Simulation summary

HfGeSi2O8 (space group No. 156)
functional: DFT (PBE)
hole mass (harmonic mean over directions): 1.783 m_e

ScAgZr2O6 (space group No. 121)
functional: DFT (PBEsol)
remark: doubtful
hole mass (harmonic mean over directions): 1.570 m_e

Cu2CaSnSe4 (space group I-42m)
functional: LDA+U
remark: doubtful
hole mass (harmonic mean over directions): 0.715 m_e

MgZnO2 (space group No. 187), biaxially strained by -0.75% in the (10-10) plane
functional: DFT (PBEsol)
hole mass (harmonic mean over directions): 1.006 m_e
energy relative to the unstrained cell: 0.725 meV/atom
mean in-plane stress, positive in tension: -1.278 GPa

Li2CdSiSe4 (space group No. 82), (001) in-plane biaxial strain of +2.4%, no out-of-plane cell relaxation
functional: DFT-LDA
hole mass (harmonic mean over directions): 0.865 m_e

InAlGa2S6 (space group No. 8)
functional: DFT (PBEsol)
remark: doubtful
hole mass (harmonic mean over directions): 1.496 m_e

RbVCrO6 (space group No. 74), 4 GPa
functional: r2SCAN+rVV10
hole mass (harmonic mean over directions): 0.900 m_e

Pb2ZrHfO6 (space group Pmm2)
functional: DFT (PBEsol)
remark: doubtful
hole mass (harmonic mean over directions): 0.560 m_e

Cd2SnSiO6 (space group No. 146)
functional: r2SCAN+D3(BJ)
remark: doubtful
hole mass (harmonic mean over directions): 2.442 m_e

double perovskite cesium sodium indium chloride, (001) in-plane biaxial strain of +1.6%, no out-of-plane cell relaxation
functional: GLLB-SC
remark: doubtful
hole mass (harmonic mean over directions): 2.056 m_e

Ba3SnTi2O9 (space group No. 123)
functional: PBEsol+U
remark: doubtful
hole mass (harmonic mean over directions): 1.138 m_e

Al2Se3 (space group R3), +1.5% biaxial strain in the (0001) plane
functional: PBE+D4
hole mass (harmonic mean over directions): 1.243 m_e
energy relative to the unstrained cell: 3.230 meV/atom
mean in-plane stress, positive in tension: 1.387 GPa

Sr2InVO6 (space group No. 225), strained +1.5% in shear between [110] and [001]
functional: PW91
hole mass (harmonic mean over directions): 1.234 m_e

ScBi2SbSe6 (space group No. 160)
functional: DFT-LDA
hole mass (harmonic mean over directions): 0.244 m_e

LaAgTi2O6 (space group No. 123), biaxially strained by +3.6% in the (001) plane
functional: DFT (PBE)
hole mass (harmonic mean over directions): 1.881 m_e
mean in-plane stress, positive in tension: 9.334 GPa

nickel iodide, nanosheet
functional: DFT (PBE)
hole mass (harmonic mean over directions): 0.533 m_e
largest spin moment on one atom: 1.267 μB